DFT results

amorphous indium tin zinc oxide (In:Sn:Zn = 1:1:1 in atomic ratio) with interstitial hydrogen, 150-atom sample no. 4 by HSE06 (relaxed in HSE06) + transition-state theory with r²SCAN prefactors (remark: a learned potential made the glass; the activation energy is too high, to judge by measurements on In-Ga-Zn oxides) -> log10 diffusion coefficient (cm²/s) of the defect with charge +1 at T = 100 °C -18.8, log10 diffusion coefficient (cm²/s) of the defect with charge +1 at T = 200 °C -15.1, log10 diffusion coefficient (cm²/s) of the defect with charge +1 at T = 300 °C -12.6, log10 diffusion coefficient (cm²/s) of the defect with charge +1 at T = 400 °C -10.9
H interstitial defect in a low-density amorphous InGaZnO4 network (5.24 g cm⁻³), mean over samples by HSE06 (relaxed in HSE06) + transition-state theory with r²SCAN prefactors (remark: a learned potential made the glass; the activation energy is too high, to judge by measurements) -> log10 defect diffusivity (cm²/s), 100 °C, EF at conduction band minimum, trapping at q = -1 -17.9, log10 defect diffusivity (cm²/s), 200 °C, EF at conduction band minimum, trapping at q = -1 -14.5, log10 defect diffusivity (cm²/s), 300 °C, EF at conduction band minimum, trapping at q = -1 -12.4, log10 defect diffusivity (cm²/s), 400 °C, EF at conduction band minimum, trapping at q = -1 -10.8
interstitial H in amorphous Sn-Zn-O with an Sn/Zn atomic ratio of 1/1, mean over samples by DD-PBE0 + transition-state theory with r²SCAN prefactors (remark: a learned potential made the glass; the activation energy is too high, to judge by measurements on In-Ga-Zn oxides) -> log10 diffusion coefficient (cm²/s) of the defect with charge +1 at T = 100 °C -17.6, log10 diffusion coefficient (cm²/s) of the defect with charge +1 at T = 200 °C -14.2, log10 diffusion coefficient (cm²/s) of the defect with charge +1 at T = 300 °C -12.0, log10 diffusion coefficient (cm²/s) of the defect with charge +1 at T = 400 °C -10.5
interstitial H in amorphous In-W-O with an In/W atomic ratio of 5/1, 165-atom sample no. 5 by HISS + transition-state theory with r²SCAN prefactors (remark: a learned potential made the glass; the activation energy is too high, to judge by measurements on In-Ga-Zn oxides) -> log10 defect diffusivity (cm²/s), 100 °C, EF at conduction band minimum, trapping at q = -1 -17.6, log10 defect diffusivity (cm²/s), 200 °C, EF at conduction band minimum, trapping at q = -1 -13.9, log10 defect diffusivity (cm²/s), 300 °C, EF at conduction band minimum, trapping at q = -1 -11.5, log10 defect diffusivity (cm²/s), 400 °C, EF at conduction band minimum, trapping at q = -1 -9.9